DFT results

With PET-OMat-S (machine-learned potential), we obtain for tetragonal In2CuAgSe4 (#121) (remark: without LO-TO splitting) a maximum zone-center phonon frequency (no LO-TO splitting) of 196 cm-1.
Calculations on zinc-blende AlAs (F-43m) (-0.75% biaxial strain in the (110) plane) with r²SCAN yield an energy difference ΔE with respect to the unstrained lattice of 1.308 meV per atom and a mean in-plane stress σ_∥ (positive = tensile) of -1.229 GPa.